DFT results

When UNa₂P₂ (P3̄m1, no. 164) (face: (0 0 1)) is calculated with DFT (r2SCAN), the Wulff-averaged surface energy is 0.36 J m-2, the area fraction of the dominant facet family in the Wulff shape is 51 %, the Wulff shape flatness is 2.31, the particle elongation (Gibbs–Wulff construction) is 1, the Wulff crystal sphericity is 0.75 and the 5 nm particle formation energy is -0.727 eV/atom.